First-principles data

Q: What does r2SCAN with semicore states give for an O atom (bonded to 2 Ga and 2 Zn at 1.92 to 2.04 Å) in amorphous Ga-Zn oxide (Ga:Zn = 1:2) (defect-free, quenched sample 6) (remark: such values missed their lab check; a learned potential made the glass)?
A: The C_Q(¹⁷O) is 1.64 MHz.

Task: estimate the transition-state theory on r2SCAN+rVV10 result for the reaction P=O + HCl → P(Cl)-OH of one molecule with one P=O bond in B- and P-doped silica glass with B:P:Si = 3:2:14 (simulated as Si28B6P4O75) (at one 1.45 Å bond picked as typical, with the attacked P bonded to O at 1.45, O at 1.56, O at 1.56 and O at 1.58 Å, and the double bond's O to 1 P) (remark: not checked against measurements; the glass is a bond-switching model; may be several orders of magnitude too high; rough, as the saddle's unstable mode wasn't resolved; includes a lasting rearrangement of the glass; no tunnelling or back reaction).
Answer: base-10 logarithm of the per-bond reaction rate in s⁻¹ under equilibrium with the gas phase (p = 1 bar, T = 25 °C) -10.3

Q: What does optB86b-vdW give for a bilayer of BiTeBr (Te-Bi-Br from the bottom) in AbC CaB stacking (sites lettered from the bottom, anions in capitals) (remark: not checked against measurements)?
A: The electrostatic potential of the top vacuum region relative to the bottom one is -1537.2 mV.

Q: What does RPBE give for a single P adatom on bare CoSi2(111), ending in a Si-Co-Si trilayer (remark: not checked against measurements)?
A: The adsorption energy relative to the free atom (negative = bound) is -3.697 eV.

Task: estimate the r2SCAN+rVV10//rev-vdW-DF2 result for the surface reaction CH3CH2OH* → CH3CHOH* + H* over Ir(111) in the presence of 3.1 adsorbed acac groups per nm² (1.61 nm² cell, acac: acetylacetonate) (remark: the same calculation in rev-vdW-DF2 missed its lab check on clean surfaces' barriers; the layer has a lower arrangement that the search missed; the search may have missed a lower arrangement of the layer).
Answer: energy barrier for the surface reaction from the adsorbed initial state 0.95 eV and transition-state energy referenced to the vapor-phase reactant 0.23 eV

Task: estimate the DFT (r2SCAN) result for a Ga atom (bonded to 4 O; 3.59 Å from the defect) at interstitial H (charge -1; as H on metal; nearest metals Ga at 1.7 Å, Ga at 1.8 Å, Ga at 2.6 Å, Ga at 2.9 Å and Ga at 3.2 Å) in glassy Ga2O3 (remark: not checked against measurements; a learned potential made the glass; usually not the lowest form at this charge; without the cell's charged background, about 0.2 eV higher per unit of positive charge; with the core hole its sign may differ).
Answer: initial-state Ga 1s core-level binding energy shift relative to the Ga average in the defect-free film -0.24 eV and Ga 1s binding energy shift in the initial-state approximation, relative to the same atom without the defect 0.01 eV

Task: estimate the r2SCAN+rVV10 on rescaled PBEsol geometries result for Co(30-34) (space group P6_3/mmc) (unreconstructed, terrace ending in a close pair of planes, vicinal to (10-11), lowest-energy edge termination in PBEsol, whose least coordinated atom is Co with 7 neighbours) (remark: not checked against measurements).
Answer: work function Φ 4.74 eV
As measured, Co (phase not stated) has a work function of 5 eV (typical literature value).

Task: estimate the rev-vdW-DF2 result for the band of the rock of CH3 bonded to Si (mixed with the bend of OH bonded to two Al; the highest in wavenumber of 3 such; 3 modes per cell) at the reacting site before the step O-SiMe3* + AlMe3 → O-AlMe2* + SiMe4 (earlier: SiMe3(NMe2) binds at O-H and loses NMe2 as HNMe2) on (0001)-oriented α-Al2O3 with a hydroxylated surface (15.3 bridging OH sites/nm²) (1.4 nm² cell) (remark: not checked against measurements).
Answer: I_IR per cell (E ⊥ surface) 30 km/mol